Calculated properties

RaAgSH (P4/nmm, No. 129) | PBEsol | Debye temperature from elastic constants: 216.3 K
Ni2Se3 (R-3, No. 148) | r²SCAN | formation energy: -0.3 eV atom⁻¹
LiAuCl2 (R-3m, No. 166) | r2SCAN+D3(BJ) (remark: doubtful: it includes the strain energy of another functional's geometry) | formation energy: -1.2 eV atom⁻¹
InGaP2 (P3m1, No. 156), under biaxial strain of +3% in the (0001) plane, other dimensions fixed | HSE06 | theoretical E_gap: 1.1 eV; vs measured: unstrained InGaP2 (phase not stated): band gap 1.86 eV (lattice-matched to GaAs; varies with ordering)
Zr2AuGa3 (R-3m, No. 166) | PET-OMat-S (machine-learned potential) | average volume per atom: 18 Å3/atom
TiIrSi (Pnma, No. 62) | r²SCAN | DOS near E_F (about ±0.4 eV): 0.608 states/eV per atom | G_VRH: 112.5 GPa | E_VRH: 289.4 GPa | Hill-averaged Poisson ratio: 0.286 | polycrystalline P-wave velocity: 6.048 km s⁻¹ | transverse acoustic velocity v_T in polycrystalline form: 3.311 km s⁻¹
Cu2MnSbS4 (Fmm2), spins up-up-down | r²SCAN | DOS near E_F (about ±0.4 eV): 0.368 states/eV per atom | spin polarization near the Fermi level: 13.69 % | maximum atom-resolved spin moment: 3.917 μ_B
AuCo2InSn4 (P-3m1) | MACE-MPA-0 (machine-learned potential) | lowest zone-centre optic mode frequency (negative when imaginary): 50.35 1/cm
tantalum(IV) selenide (P-6m2, No. 187) | BEEF-vdW | DOS near E_F (about ±0.4 eV): 0.668 states/eV per atom
ramsdellite TiO2 (Pnma) | r2SCAN+D3(BJ) | theoretical smallest valence-to-conduction band gap at the same k-point: 3.113 eV; vs measured: TiO2 (anatase, I41/amd): smallest direct gap 3.5 eV
AuPd4 (R-3m, No. 166) | HSE06 | formation energy: 0.0 eV atom⁻¹
Ba3ZrTi2O9 (Amm2, No. 38), -0.5% (001) biaxial strain | PET-OMat-S+D3(BJ) (machine-learned potential) | ΔE vs. the undeformed cell: 0.704 meV atom⁻¹ | direction-averaged in-plane stress σ_ip (positive for tension): -1.689 GPa
HfNb2N (P4/nmm, No. 129) | PBEsol (remark: doubtful: the average over energy may be far from the value at the Fermi level itself, and can even change the other way) | DOS near E_F (about ±0.2 eV): 0.790 states/eV per atom
niobium hemicarbide (P-3m1, No. 164) | PBEsol (remark: without LO-TO splitting) | highest phonon wavenumber at q = 0 (without LO–TO splitting): 635 1/cm
MnRu2In3 (P4/mmm, No. 123) | LDA | DOS near E_F (about ±0.2 eV): 0.594 states/eV per atom | spin polarization near the Fermi level: -25.76 % | G_VRH: 70.42 GPa | E_VRH: 184.4 GPa | stiffness matrix element C11: 211.8 GPa | stiffness matrix element C12: 121.6 GPa
SrCd2Br6 (C2/m, No. 12) | HSE06 | formation energy: -1.4 eV atom⁻¹
Mn3Co (P6_3/mmc, No. 194), at 2 GPa | PBEsol | stiffness matrix element C33: 626.4 GPa | stiffness matrix element C44: 168.6 GPa | Hill-averaged Poisson ratio: 0.270 | polycrystalline P-wave velocity: 7.704 km s⁻¹ | transverse acoustic velocity v_T in polycrystalline form: 4.327 km s⁻¹ | Debye temperature from elastic constants: 663.5 K
Au5NiAs (P4/mmm, No. 123) | MACE-MPA-0 (machine-learned potential) | bulk modulus B: 99 GPa
In3Ga5Se5S3 (P3m1, No. 156), at 2 GPa | rev-vdW-DF2 | directional harmonic mean hole mass ⟨1/m_h*⟩⁻¹: 0.189 m0
SrRhCoSnSi (Imm2, No. 44) | PBEsol | lattice constant a: 4.134 Å | b-axis length: 4.137 Å | lattice constant c: 11.06 Å | volumetric mass density: 6.955 g/cm^3 | mean nearest-neighbour (NN) spacing: 2.546 Å
PtCo5Al6 (Cmmm, No. 65) | r²SCAN | DOS near E_F (about ±0.4 eV): 0.378 states/eV per atom | spin polarization near the Fermi level: 39.81 % | maximum atom-resolved spin moment: 0.744 μ_B
Ir2Ni (P-3m1, No. 164), -1.5% (11-20) biaxial strain | HSE12s | DOS near E_F (about ±0.2 eV): 0.653 states/eV per atom | ⟨v_F⟩: 6.732 10⁵ m/s | ΔE vs. the undeformed cell: 13.49 meV atom⁻¹ | direction-averaged in-plane stress σ_ip (positive for tension): -11.54 GPa
Pd8Ag (I4/mmm, No. 139), under biaxial strain of +3.6% in the (001) plane, other dimensions fixed | r²SCAN | mean nearest-neighbour (NN) spacing: 2.822 Å | shortest Pd–neighbor distance in the first coordination shell: 2.812 Å | largest Pd–ligand distance in the first coordination shell: 2.900 Å
Ca2Pd2Zn (Immm, No. 71), shear strain of +5.4% between the [010] and [100] directions | BLYP | DOS near E_F (about ±0.2 eV): 0.413 states/eV per atom | ΔE vs. the undeformed cell: 5.903 meV atom⁻¹ | τ_shear: 1.740 GPa